compound	functional	conduction band offset ΔEc (positive if lower in In0.1875Ga0.8125Sb) [eV]	valence band offset ΔEv (positive if lower in Al0.5625Ga0.4375As0.375Sb0.625) [eV]	theoretical band gap Eg of In0.1875Ga0.8125Sb [eV]	theoretical band gap Eg of Al0.5625Ga0.4375As0.375Sb0.625 [eV]
In0.1875Ga0.8125Sb/Al0.5625Ga0.4375As0.375Sb0.625 on GaSb(001)	HSE06 + SOC	0.271	0.411	0.425	1.11